Task: estimate the HSE06 on r²SCAN geometries result for a Ga atom (neighbours O at 1.86, 1.87 and 1.93 Å; nearest metal Ga at 3.04 Å; 1.7 Å from the defect) with the most spin in its sphere at an O vacancy (charge +1; the missing O was bonded to 1 In and 2 Ga; nearest metals Ga at 1.7 Å, In at 2.1 Å, Ga at 2.6 Å, Ga at 2.6 Å and Ga at 3.4 Å) in a-In–Ga–Zn–O with cation ratio In:Ga:Zn = 2:3:1 (remark: a learned potential made the glass; this form is never the stable one in HSE06).
Answer: s contribution to the local spin moment in the PAW sphere 0.133 electrons, p component of the local spin magnetization in the PAW sphere 0.110 electrons and d-projected spin population within the atomic PAW sphere 0.009 electrons